| Formula | Theory | Remark | Result |
|---|---|---|---|
| Sb–Te–S glass (13 at.% Sb, 49 at.% Te and 38 at.% S) | r2SCAN+rVV10 | a learned potential made the glass | harmonic c_V at 100 K 0.199 J/(g K); harmonic c_V at 150 K 0.231 J/(g K); harmonic c_V at 200 K 0.247 J/(g K); harmonic c_V at 250 K 0.256 J/(g K); harmonic c_V at 300 K 0.262 J/(g K); harmonic c_V at 400 K 0.267 J/(g K) |
| B–C–N glass (51 at.% B, 14 at.% C and 35 at.% N, 2.341 g/cc) | r2SCAN+rVV10 | a learned potential made the glass | harmonic c_V at 100 K 0.161 J/(g K); harmonic c_V at 150 K 0.334 J/(g K); harmonic c_V at 200 K 0.523 J/(g K); harmonic c_V at 250 K 0.708 J/(g K); harmonic c_V at 300 K 0.880 J/(g K); harmonic c_V at 400 K 1.17 J/(g K) |
| amorphous C49N28Si23 at 2.348 g/cm³ | r2SCAN+rVV10 | a learned potential made the glass; the alloy has partly unmixed | harmonic c_V at 100 K 0.186 J/(g K); harmonic c_V at 150 K 0.349 J/(g K); harmonic c_V at 200 K 0.506 J/(g K); harmonic c_V at 250 K 0.647 J/(g K); harmonic c_V at 300 K 0.769 J/(g K); harmonic c_V at 400 K 0.961 J/(g K) |
| amorphous Si50B45Li5 oxide | r2SCAN+rVV10 | a learned potential made the glass; the cells have voids | harmonic c_V at 100 K 0.298 J/(g K); harmonic c_V at 150 K 0.452 J/(g K); harmonic c_V at 200 K 0.587 J/(g K); harmonic c_V at 250 K 0.704 J/(g K); harmonic c_V at 300 K 0.806 J/(g K); harmonic c_V at 400 K 0.967 J/(g K) |
| Sb–Te–Se glass (10 at.% Sb, 21 at.% Te and 69 at.% Se) | r2SCAN+rVV10 | a learned potential made the glass | harmonic c_V at 100 K 0.206 J/(g K); harmonic c_V at 150 K 0.235 J/(g K); harmonic c_V at 200 K 0.247 J/(g K); harmonic c_V at 250 K 0.254 J/(g K); harmonic c_V at 300 K 0.258 J/(g K); harmonic c_V at 400 K 0.262 J/(g K) |
| HfAlMgOx glass (Hf:Al:Mg = 57:23:20) | r2SCAN+rVV10 | a learned potential made the glass | harmonic c_V at 100 K 0.133 J/(g K); harmonic c_V at 150 K 0.207 J/(g K); harmonic c_V at 200 K 0.268 J/(g K); harmonic c_V at 250 K 0.314 J/(g K); harmonic c_V at 300 K 0.349 J/(g K); harmonic c_V at 400 K 0.394 J/(g K) |
| amorphous Si42Ti32Ge26 oxide | r2SCAN+rVV10 | a learned potential made the glass | harmonic c_V at 500 K 0.794 J/(g K); harmonic c_V at 600 K 0.836 J/(g K) |
| Sb–S glass (19 at.% Sb and 81 at.% S) | r2SCAN+rVV10 | a learned potential made the glass | harmonic c_V at 500 K 0.487 J/(g K); harmonic c_V at 600 K 0.493 J/(g K) |
| HfZrBaOx glass (Hf:Zr:Ba = 46:29:25) | r2SCAN+rVV10 | a learned potential made the glass | harmonic c_V at 500 K 0.364 J/(g K); harmonic c_V at 600 K 0.374 J/(g K) |
| SiNbLaOx glass (Si:Nb:La = 68:27:5) | r2SCAN+rVV10 | a learned potential made the glass; the cells have voids | harmonic c_V at 100 K 0.234 J/(g K); harmonic c_V at 150 K 0.351 J/(g K); harmonic c_V at 200 K 0.446 J/(g K); harmonic c_V at 250 K 0.524 J/(g K); harmonic c_V at 300 K 0.588 J/(g K); harmonic c_V at 400 K 0.682 J/(g K) |
| boron aluminum oxide glass (B0.65Al0.35O1.5) | r2SCAN+rVV10 | a learned potential made the glass | harmonic c_V at 100 K 0.304 J/(g K); harmonic c_V at 150 K 0.467 J/(g K); harmonic c_V at 200 K 0.614 J/(g K); harmonic c_V at 250 K 0.742 J/(g K); harmonic c_V at 300 K 0.851 J/(g K); harmonic c_V at 400 K 1.02 J/(g K) |
| Ge–Te–Se–S glass (27 at.% Ge, 26 at.% Te, 26 at.% Se and 21 at.% S) | r2SCAN+rVV10 | a learned potential made the glass | harmonic c_V at 100 K 0.204 J/(g K); harmonic c_V at 150 K 0.247 J/(g K); harmonic c_V at 200 K 0.270 J/(g K); harmonic c_V at 250 K 0.283 J/(g K); harmonic c_V at 300 K 0.291 J/(g K); harmonic c_V at 400 K 0.299 J/(g K) |
| amorphous Sn52Ga27In11Zn10 oxide | r2SCAN+rVV10 | a learned potential made the glass | harmonic c_V at 500 K 0.475 J/(g K); harmonic c_V at 600 K 0.491 J/(g K) |
| ZnGeInOx glass (Zn:Ge:In = 64:30:6) | r2SCAN+rVV10 | a learned potential made the glass | harmonic c_V at 500 K 0.566 J/(g K); harmonic c_V at 600 K 0.584 J/(g K) |
| Ga–Ge–As–Se glass (12 at.% Ga, 11 at.% Ge, 28 at.% As and 49 at.% Se) | r2SCAN+rVV10 | a learned potential made the glass | harmonic c_V at 100 K 0.222 J/(g K); harmonic c_V at 150 K 0.269 J/(g K); harmonic c_V at 200 K 0.291 J/(g K); harmonic c_V at 250 K 0.303 J/(g K); harmonic c_V at 300 K 0.311 J/(g K); harmonic c_V at 400 K 0.318 J/(g K) |
| Ag–Ge–Sb–Te glass (10 at.% Ag, 23 at.% Ge, 11 at.% Sb and 56 at.% Te) | r2SCAN+rVV10 | a learned potential made the glass | harmonic c_V at 500 K 0.220 J/(g K); harmonic c_V at 600 K 0.221 J/(g K) |
| Si-Al-O-N glass (cation ratio Si:Al = 81:19, N/(N+O) = 0.5) | r2SCAN+rVV10 | a learned potential made the glass | harmonic c_V at 500 K 0.970 J/(g K); harmonic c_V at 600 K 1.04 J/(g K) |
| amorphous Si75Ti25 oxide | r2SCAN+rVV10 | a learned potential made the glass | harmonic c_V at 500 K 0.922 J/(g K); harmonic c_V at 600 K 0.978 J/(g K) |
| Al-Si-B-O-N glass (cation ratio Al:Si:B = 64:25:11, N/(N+O) = 0.39) | r2SCAN+rVV10 | a learned potential made the glass | harmonic c_V at 100 K 0.214 J/(g K); harmonic c_V at 150 K 0.383 J/(g K); harmonic c_V at 200 K 0.534 J/(g K); harmonic c_V at 250 K 0.662 J/(g K); harmonic c_V at 300 K 0.767 J/(g K); harmonic c_V at 400 K 0.919 J/(g K) |
| amorphous Sn38Zn36In26 oxide | r2SCAN+rVV10 | a learned potential made the glass | harmonic c_V at 500 K 0.463 J/(g K); harmonic c_V at 600 K 0.476 J/(g K) |
| amorphous W75Al18Ta7 | r²SCAN | a learned potential made the glass; some cells are partly ordered | harmonic c_V at 500 K 0.157 J/(g K); harmonic c_V at 600 K 0.158 J/(g K) |
| amorphous Al52B35P13 oxide | r2SCAN+rVV10 | a learned potential made the glass | harmonic c_V at 100 K 0.268 J/(g K); harmonic c_V at 150 K 0.431 J/(g K); harmonic c_V at 200 K 0.575 J/(g K); harmonic c_V at 250 K 0.697 J/(g K); harmonic c_V at 300 K 0.799 J/(g K); harmonic c_V at 400 K 0.953 J/(g K) |
| Co–Fe–Ta–Zr glass (44 at.% Co, 38 at.% Fe, 11 at.% Ta and 7 at.% Zr) | r²SCAN | a learned potential made the glass; some cells are partly ordered | harmonic c_V at 100 K 0.199 J/(g K); harmonic c_V at 150 K 0.260 J/(g K); harmonic c_V at 200 K 0.289 J/(g K); harmonic c_V at 250 K 0.305 J/(g K); harmonic c_V at 300 K 0.315 J/(g K); harmonic c_V at 400 K 0.325 J/(g K) |
| amorphous As50Sb10Sn10Te30 | r2SCAN+rVV10 | a learned potential made the glass | harmonic c_V at 500 K 0.247 J/(g K); harmonic c_V at 600 K 0.248 J/(g K) |